| Compound | Space group | Theory | Formation energy [eV per atom] |
|---|---|---|---|
| MgBe2As2 | P-3m1 | r²SCAN+rVV10 | -0.45 |
| Pd$_{2}$Sb | P$\bar{6}$2m | r²SCAN | -0.41 |